Computed values

At the r2SCAN level, Pd at the fcc Cu Σ19(331)[1-10] symmetric tilt grain boundary (Cu substitutional site, 1.8 Å off the boundary plane, 1 solute/1.11 nm²) (remark: this method missed its lab check) shows an E_seg relative to a substitutional site in bulk Cu (negative if bound) of 0.03 eV.